Calculated properties

r2SCAN+rVV10 predicts that the etch step (*Si)2(*SiH)CH + HCl(g) → (*Si)(*SiH)CH2 + *SiCl (HCl breaking the C-Si back bond; C in place of the reacting Si atom) on dimerized Si(100)-(2×1) with one terminal Si-H bond per dimer atom (simulation box with 1.18 nm² in-plane area) (remark: not checked against measurements) has an adsorption energy before reaction (negative if bound) of -0.24 eV and a reaction energy (from the separated reactants to the product) of -0.34 eV.